Calculated properties

With PBEsol, we obtain for Bi on Ta's site at the 1/2⟨111⟩ 71° mixed dislocation in Ta in Im-3m (Burgers vector 1/2⟨111⟩, line along ⟨111⟩, glide plane (110), one defect per 8.5 Å of line) a nearest-neighbor distance of Bi at the dislocation core of 2.91 angstrom, a Loewdin partial charge of the bismuth atom at the dislocation core of -0.06 e, a distance r from the core center, most stable site of 2.4 angstrom and an excess Voronoi volume of the lowest-energy site, evaluated in the undecorated dislocation core of 9.8 %. Calculations on an N atom (bonded to 5 Ta at 2.08 to 2.22 Å; 2.1 Å from the defect's centre; 1.5 Å into the electrode from the electrode's outer plane) at interstitial H (3.2 Å into the electrode from the electrode's outer plane) in a stack of sandwich of non-crystalline HfO2 between TaN(001) slabs (oxygen content raised by 4.8 atoms per nm²) with LAK ΔSCF on r2SCAN geometries (remark: atoms' shifts narrowly missed their lab check; one small model of the interface; the stack has a lower, rebuilt form) yield a N 1s XPS peak position in binding energy (EF = 0, calibrated to one measured peak) of 397.07 eV and a N 1s core-level shift relative to the mean binding energy inside the defect-free electrode of -0.90 eV. With r²SCAN, we obtain for a Si–vacancy defect pair (Si_Hf–Vac_O) in monoclinic HfO2 in P21/c (O site surrounded by 3 Hf atoms averaging 2.08 Å away, m_tot(q = -2) = 0 μB, m_tot(q = -3) = 1 μB, q = -3 not in its ground-state configuration) (remark: a lower electronic state was found; it has rearranged away from the named sites; one charge is never the lowest (negative U); the host also self-traps holes; such values missed their lab check) an emission FWHM at 0 K for hole capture in charge state -3 of 0.45 eV. With PBEsol ΔSCF on HSE06 geometries, we obtain for an In atom (bonded to 5 O at 2.06 to 2.31 Å; 2.4 Å from the defect's centre; 4.5 Å into the amorphous InGaZnO4 from the interface) at C on O's site with added H (charge +7; 4.5 Å into the amorphous InGaZnO4 from the interface) in a stack of a-SiO2 on a-InGaZnO4 (remark: atoms' shifts narrowly missed their lab check; one small model of the interface; includes a wider rearrangement of the stack; an unsure alignment; atoms move off their sites) an In 3d binding energy shift with respect to the same atom without the defect of 0.92 eV, an initial-state In 3d binding energy shift relative to the same atom in the defect-free structure of 1.12 eV and an In 3d chemical shift due to final-state effects, relative to the same atom in the defect-free system of -0.20 eV. Calculations on the band of the C-H stretch of CH bonded to two C and Ru (7 modes per cell) at the reacting site after the step RuCp2 → C10H9Ru* + H* (RuCp2 dissociates at a C-H bond of a ring) on pristine Ru(0001) (simulation cell of 1.0 nm²) with r2SCAN+rVV10 (remark: the product may have lower forms) yield an average length of the bonds undergoing the stretching vibration of 1.081 angstrom and a longitudinal Cartesian force constant between the bonded atoms of 33.7 eV/Å². With optB88-vdW//rev-vdW-DF2, we obtain for the reaction CoH(PF3)4(g) + (CH3)3CNH2(g) → Co(s) + 4 PF3(g) + 1/4 C2H4(g) + HCN(g) + 5/2 CH4(g) (remark: this method missed its lab check, putting depositions too far uphill) a reaction energy without zero-point or thermal corrections of 3.11 eV, a ΔG_rxn (200 °C, each gas at 1 bar) of -1.64 eV, a ΔG_rxn (300 °C, each gas at 1 bar) of -2.53 eV and a ΔG_rxn (400 °C, each gas at 1 bar) of -3.40 eV. With r2SCAN+rVV10, we obtain for the etch step (*Si)(*SiH)Si(OH)2 + H2O(g) + H2O(g) → (*Si)Si(OH)3 + *SiH2 + H2O(g) (H2O breaking the Si-Si chain bond, with a second H2O as the proton's relay; once the site has reacted with 1 H2O) on Si(110) with a monolayer of H (one on each outermost Si atom) (in-plane cell area of 1.25 nm²) (remark: not checked against measurements) a coadsorption energy E_coads of both reactant molecules (negative = bound) of -1.02 eV, a reaction energy from separated reactants to separated products of -0.34 eV, a ΔE (separated reactants → adsorbed products) of -0.51 eV and a desorption energy E_des of the volatile product of 0.16 eV. With r²SCAN, we obtain for polar orthorhombic (Pca21) ZrO2 with Ca on 6.25% of the cation sites and compensating vacancies on 3.12% of the O sites ((001) film at +2% biaxial strain, one quasi-random Zr30Ca2O62 cell, single domain, axis 1 the long one and 3 along the polarization as counted from fluorite) (remark: not checked against measurements; the polar phase is strongly distorted) a 31 component of the piezoelectric stress tensor e of -1.08 C m⁻², a 32 component of the piezoelectric stress tensor e of -5.93 C m⁻², a 15 component of the piezoelectric stress tensor e of -0.16 C m⁻² and a 24 component of the piezoelectric stress tensor e of 1.38 C m⁻². Calculations on a Ga–vacancy defect pair (Ga_Al–Vac_O) in α-Al2O3 in R-3c (minimum-energy configuration at every charge state) with HSE06 (remark: not checked against measurements) yield a ΔV_rel (q = -1, EF = EV) of 6.3 Å3 and a relaxation volume ΔV_rel of the -1 charge state, Fermi energy at the conduction band edge of -2.0 Å3. Calculations on a free-standing HfO2 slab (parent phase: monoclinic P21/c, orientation: (111), cation layers: 6) (unpassivated, 49 Å² surface cell containing 2 Al_Hf and 1 oxygen vacancy, dopants mid-slab) with one-shot HSE06 on r2SCAN+rVV10 orbitals and geometries (remark: not checked against measurements; the k-mesh can miss a band edge) yield an IE (higher-E_vac face) of 7.93 eV, an ionisation energy on the lower-vacuum-level side of 7.45 eV, a χ (face with higher E_vac) of 2.48 eV, an electron affinity of the surface with the lower vacuum level of 2.00 eV and a calculated bandgap (counting any surface states) of 5.5 eV. Calculations on an O atom (bonded to 1 In, 1 Ga and 2 Zn; 3.00 Å from the defect) at an O vacancy with one H 2.3 Å away (charge -1; as H on metal; the missing O was bonded to 1 In, 1 Ga and 1 Zn; the metals nearest to the vacant site are Ga at 1.6 Å, In at 1.8 Å, Zn at 2.6 Å, Zn at 2.9 Å and Ga at 3.4 Å) in amorphous In-Ga-Zn oxide (In:Ga:Zn = 2:1:1) with r²SCAN (remark: not checked against measurements; a learned potential made the glass; metals trap two of the electrons, and in HSE06 such forms are almost never as stable as charge +1; without the cell's charged background, about 0.2 eV higher per unit of positive charge; with the core hole its sign may differ) yield an initial-state O 1s core-level binding energy shift relative to the O average in the defect-free film of 0.08 eV and an initial-state O 1s core-level binding energy shift relative to the same atom in the defect-free structure of 0.16 eV. Calculations on the etch step (*O)3Si(OH) + HF(g) → (*O)2SiF(OH) + *OH (HF breaking the Si-O back bond, with a neighbouring group of the surface as the proton's relay) on α-quartz SiO2(10-10) with 7.6 vicinal silanols per nm² (1.31 nm² cell) with transition-state theory on r2SCAN+rVV10 (remark: this method missed its lab check on barriers) yield a base-10 logarithm of the reaction rate in s⁻¹ per unoccupied site, starting from the gaseous reactant at 1 Torr and 250 °C of -11.6, a base-10 logarithm of the reaction rate in s⁻¹ per unoccupied site, starting from the gaseous reactant at 1 Torr and 600 °C of -6.2, a log10 of the rate constant in s⁻¹ for reaction from the adsorbed state at 25 °C of -22.3, a log10 of the rate constant in s⁻¹ for reaction from the adsorbed state at 250 °C of -7.6 and a log10 of the rate constant in s⁻¹ for reaction from the adsorbed state at 600 °C of 0.2. With HSE06 ΔSCF on r2SCAN geometries, we obtain for a Ga atom (neighbours O at 1.83, 1.83, 1.85 and 1.93 Å; nearest metal Ga at 3.01 Å; 2.48 Å from the defect) at interstitial H (charge +1; as a hydroxyl; nearest metals Ga at 2.4 Å, Ga at 2.5 Å, Zn at 2.8 Å, In at 3.4 Å and Zn at 3.5 Å) in amorphous multicomponent oxide with In, Ga and Zn cations in a mole ratio of 1:3:6 (remark: not checked against measurements; a learned potential made the glass; without the cell's charged background, about 0.2 eV higher per unit of positive charge) a Ga 2p binding energy relative to the average for gallium in the defect-free film of 0.45 eV. Calculations on C_Si + H near the SiO2/Si(001) interface (model 3) (Si side of interface 1, d = 3.6 Å) with HSE06 (remark: one site in one model; this method missed its lab check) yield an E(0/-1) − EV, with EV of Si of 0.85 eV. Calculations on an In atom (bonded to 5 O at 2.09 to 2.29 Å) in amorphous In-Ga-Zn oxide (In:Ga:Zn = 3:1:1) (defect-free, quenched sample 6) with r²SCAN (remark: such values missed their lab check, which had only other elements; a learned potential made the glass) yield a ¹¹⁵In quadrupole coupling C_Q (eQV_zz/h) of 276 MHz and a quadrupolar asymmetry parameter ηQ of 0.64. With RPBE, we obtain for Al at the Σ9 (114)[1-10] symmetric tilt grain boundary in bcc W (one solute atom per 0.85 nm²) (remark: only its sign in r2SCAN was checked against measurements) a change in ideal work of separation per segregant atom, Rice-Wang thermodynamic model, segregant at its most favourable site on either fracture surface (negative if embrittling) of -1.24 eV.